Calculations on UNbO<sub>4</sub>(OH)<sub>2</sub> (space group P2<sub>1</sub>/c, #14) with r²SCAN+rVV10 yield a mean atomic volume of 11.6 A^3/atom.
Calculations on BaGaSiH (space group P3m1, #156) with a fit to the RPA's screening (on r²SCAN's bands) yield a screening wave vector of 1.20 Å⁻¹.
With r²SCAN, we obtain for post-perovskite calcium tin oxide a magnetic moment of 0.00 μ_B/atom.
With r²SCAN+rVV10, we obtain for AgSnF6 (space group P-1) a calculated direct gap E<sub>g</sub>^dir of 1.08 eV.
With phonons alone in PBEsol, at 300 K, we obtain for ThPtP (space group P-6m2) an electron MFP at room temperature of 2.3 nm.
Calculations on TlBa<sub>2</sub>O<sub>3</sub>Br (space group P-6m2, #187) with r²SCAN yield a mean atomic volume of 23.9 A^3/atom.
With r²SCANh, we obtain for strontium zinc tungstate (Sr<sub>2</sub>ZnWO<sub>6</sub>) (space group P2<sub>1</sub>/c, #14) a calculated electronic band gap of 4.34 eV.
With r²SCAN, we obtain for BaPt<sub>2</sub>Ga (space group P6<sub>3</sub>/mmc, #194) a formation energy per atom of -0.84 eV/atom.
With r²SCAN, we obtain for barium manganese carbonate (BaMn(CO<sub>3</sub>)<sub>2</sub>) (space group R-3c, #167) a K<sub>0</sub> of 74 GPa.
Calculations on K<sub>2</sub>CdSn (space group Cmcm, #63) with r²SCAN yield a calculated direct gap E<sub>g</sub>^dir of 0.48 eV.
With HSE06, we obtain for triclinic B2Li2O5Zn (space group #1) a calculated electronic band gap of 6.01 eV.
Calculations on Li<sub>4</sub>FeCr<sub>3</sub>O<sub>8</sub> (space group C2/m, #12) with r²SCAN+U yield a mass density of 4.32 g/cm^3 and an E<sub>hull</sub> (compound itself excluded from the hull) of 7 meV per atom.